Simulation summary

Q: What does r2SCAN+rVV10 give for the reaction Si-O + HF → Si-F + H-O of one molecule with one Si-O bond in La2Si2O7 (amorphous) (at one 1.63 Å bond between the attacked Si (bonded to 4 O) and the leaving O (bonded to 1 Si and 2 La, at 94° and 133° to the bond), selected for its low transition state) (remark: this method missed its lab check on reaction energies; a learned potential made the glass; other bonds change too; the search is unsure in glasses with a metal; the molecule splits at another bond first; the attacked bond doesn't fully break)?
A: The G(products) − G(reactants) at 25 °C with each gas at 1 bar is -0.03 eV, the G(products) − G(reactants) at 400 °C with each gas at 1 bar is 0.55 eV and the G(products) − G(reactants) at 900 °C with each gas at 1 bar is 1.30 eV.

Q: What does r2SCAN+rVV10 give for the reaction In-O + NH3 → In-NH2 + H-O of one molecule with one In-O bond in InGaZnO4 (amorphous) (one typical site: 2.19 Å bond, attacked In with 6 O neighbors, leaving O with 4 In neighbors, angles to the bond 108°, 112° and 139°) (remark: this method missed its lab check on reaction energies; a learned potential made the glass; other bonds change too; the search is unsure in glasses with a metal; the attacked bond doesn't fully break)?
A: The G(products) − G(reactants) at 25 °C with each gas at 1 bar is 2.24 eV, the G(products) − G(reactants) at 400 °C with each gas at 1 bar is 2.90 eV and the G(products) − G(reactants) at 900 °C with each gas at 1 bar is 3.73 eV.

Q: What does r2SCAN+rVV10 give for the reaction Si-H + H2 → Si-H + H2 of one molecule with one Si-H bond in hydrogenated amorphous silicon carbonitride (SiCN:H) with 21% H (modelled as Si46N32C26H28) (at one 1.46 Å bond picked for a low product, with the attacked Si bonded to 1 H, 2 N and 1 C, and the leaving H to 1 Si) (remark: this method missed its lab check on reaction energies; the glass is a bond-switching model; this glass's gap and easiest reactions may be those of defects; an exchange, so it measures only a rearrangement of the glass)?
A: The Δ_rG at 25 °C and gas partial pressures of 1 bar each, with the by-product released as a gas is 0.00 eV, the Δ_rG at 400 °C and gas partial pressures of 1 bar each, with the by-product released as a gas is 0.00 eV and the Δ_rG at 900 °C and gas partial pressures of 1 bar each, with the by-product released as a gas is 0.00 eV.

Task: estimate the r2SCAN+rVV10 result for the reaction Ge-O + HCl → Ge-Cl + H-O of one molecule with one Ge-O bond in amorphous GeO2 (at one 1.75 Å bond picked as typical, with the attacked Ge bonded to 4 O, and the leaving O to 2 Ge at an angle of 126° to the bond) (remark: this method missed its lab check on reaction energies; a learned potential made the glass).
Answer: G(products) − G(reactants) at 25 °C with each gas at 1 bar 0.96 eV, G(products) − G(reactants) at 400 °C with each gas at 1 bar 1.49 eV and G(products) − G(reactants) at 900 °C with each gas at 1 bar 2.16 eV

Task: estimate the r2SCAN+rVV10 result for the reaction Si-O + H2S → Si-SH + H-O of one molecule with one Si-O bond in Si2N2O (amorphous) (one bond chosen as representative, 1.64 Å long, coordination 1 O + 3 N at the attacked Si and 2 Si at the leaving O, angle at that O 133°) (remark: this method missed its lab check on reaction energies; a learned potential made the glass; the attacked bond doesn't fully break).
Answer: G(products) − G(reactants) at 25 °C with each gas at 1 bar 3.09 eV, G(products) − G(reactants) at 400 °C with each gas at 1 bar 3.76 eV and G(products) − G(reactants) at 900 °C with each gas at 1 bar 4.61 eV

Task: estimate the r2SCAN+rVV10 result for the reaction Ge-S + NH3 → Ge-NH2 + H-S of one molecule with one Ge-S bond in GeS2 (amorphous) (representative scissile bond of 2.23 Å, attacked Ge center 4-fold coordinated by S, departing S 2-fold by Ge with a bond angle of 109°) (remark: this method missed its lab check on reaction energies; a learned potential made the glass; other bonds change too).
Answer: G(products) − G(reactants) at 25 °C with each gas at 1 bar 0.98 eV, G(products) − G(reactants) at 400 °C with each gas at 1 bar 1.61 eV and G(products) − G(reactants) at 900 °C with each gas at 1 bar 2.39 eV

Task: estimate the r2SCAN+rVV10 result for the reaction P=O + HCl → P(Cl)-OH of one molecule with one P=O bond in phosphosilicate glass (P/Si molar ratio 0.125, simulated as Si32P4O74) (d(P=O) = 1.45 Å, bond selected for a low-lying TS and product, attacked P 4-fold coordinated by O, double-bonded O 1-fold coordinated by P) (remark: this method missed its lab check on reaction energies; the glass is a bond-switching model).
Answer: G(products) − G(reactants) at 25 °C with each gas at 1 bar 1.25 eV, G(products) − G(reactants) at 400 °C with each gas at 1 bar 1.86 eV and G(products) − G(reactants) at 900 °C with each gas at 1 bar 2.66 eV

Q: What does r2SCAN+rVV10 give for the reaction Zn-O + NH3 → Zn-NH2 + H-O of one molecule with one Zn-O bond in amorphous ZnSnO3 (at one 1.92 Å bond picked for a low transition state, with the attacked Zn bonded to 4 O, and the leaving O to 2 Zn and 1 Sn at angles of 123° and 125° to the bond) (remark: this method missed its lab check on reaction energies; a learned potential made the glass; other bonds change too; the search is unsure in glasses with a metal; the attacked bond doesn't fully break)?
A: The G(products) − G(reactants) at 25 °C with each gas at 1 bar is 1.32 eV, the G(products) − G(reactants) at 400 °C with each gas at 1 bar is 1.97 eV and the G(products) − G(reactants) at 900 °C with each gas at 1 bar is 2.80 eV.

Q: What does r2SCAN+rVV10 give for the reaction Ca-O + HF → Ca-F + H-O of one molecule with one Ca-O bond in CaMgSi2O6 (amorphous) (at one 2.45 Å bond picked for a low product, with the attacked Ca bonded to 5 O, and the leaving O to 1 Si, 1 Mg and 1 Ca at angles of 98° and 137° to the bond) (remark: this method missed its lab check on reaction energies; a learned potential made the glass; other bonds change too; the search is unsure in glasses with a metal; the molecule falls apart with no barrier)?
A: The G(products) − G(reactants) at 25 °C with each gas at 1 bar is -1.36 eV, the G(products) − G(reactants) at 400 °C with each gas at 1 bar is -0.78 eV and the G(products) − G(reactants) at 900 °C with each gas at 1 bar is -0.02 eV.

Task: estimate the r2SCAN+rVV10 result for the reaction W-O + H2O → W-OH + H-O of one molecule with one W-O bond in WO3 (amorphous) (attack at the W of one WO4 unit, 1.84 Å bond picked for low final-state energy, leaving O shared by 2 W with a bridging angle of 122°) (remark: this method missed its lab check on reaction energies; a learned potential made the glass; its cells are open ones, with large voids; the search is unsure in glasses with a metal).
Answer: G(products) − G(reactants) at 25 °C with each gas at 1 bar -0.86 eV, G(products) − G(reactants) at 400 °C with each gas at 1 bar -0.25 eV and G(products) − G(reactants) at 900 °C with each gas at 1 bar 0.52 eV